Computed values

monoclinic VSbO$_{5}$ (#15); DFT-r2SCAN; electron occupation of the 2p subshell per oxygen atom 4.9; normalized first moment of the occupied O 2p projected density of states about the VBM -2.26 eV
monoclinic LiAg$_{3}$Pt$_{2}$O$_{6}$ (#12); DFT-r2SCAN; electron occupation of the 4d subshell per silver atom 9.7; normalized first moment of the occupied Ag 4d projected density of states about the VBM -3.37 eV; electron occupation of the 5d subshell per platinum atom 7.6; normalized first moment of the occupied Pt 5d projected density of states about the VBM -3.74 eV; electron occupation of the 2p subshell per oxygen atom 5.0; normalized first moment of the occupied O 2p projected density of states about the VBM -4.01 eV
orthorhombic CaYCu$_{3}$ (#63); DFT-r2SCAN; electron occupation of the 4d subshell per yttrium atom 2.2; Y 4d-band center vs. E$_{F}$ (occupied states) -2.36 eV; electron occupation of the 3d subshell per copper atom 9.8; Cu 3d-band center vs. E$_{F}$ (occupied states) -3.20 eV
orthorhombic Mg$_{6}$PdIn$_{5}$ (#65); DFT-r2SCAN; electron occupation of the 4d subshell per palladium atom 9.5; Pd 4d-band center vs. E$_{F}$ (occupied states) -3.06 eV; electron occupation of the 5s subshell per indium atom 1.5; In 5s-band center vs. E$_{F}$ (occupied states) -5.52 eV; electron occupation of the 5p subshell per indium atom 2.9; In 5p-band center vs. E$_{F}$ (occupied states) -2.94 eV